Calculated properties

Formula	Symmetry	Functional	Remark	Excess enthalpy over a mechanical mixture of Fm-3m LaPo and Fm-3m LaTe [meV/atom]
La$_4$PoTe$_3$	Pm-3m, No. 221	WC	doubtful: it includes the strain energy of another functional's geometry	6.001